Computed values

When a surface Hf atom (bonded to 4 O, and to 2 Cl of the adsorbate; 0.8 Å below the adsorbate-free surface's top heavy atom) beside intact adsorbed ZrCl4 on clean monoclinic HfO2(001) slab (0.95 nm⁻² coverage) is calculated with r²SCAN+rVV10 (remark: the surface is metastable, as it has a lower form; partly dissociated, with a bond stretched by over 18%; a bond of the surface opens), the shortest bond length Hf-O is 1.91 Å, the longest bond length Hf-O is 2.17 Å, the shortest bond length Hf-Cl (to the adsorbate) is 2.63 Å and the longest bond length Hf-Cl (to the adsorbate) is 2.78 Å.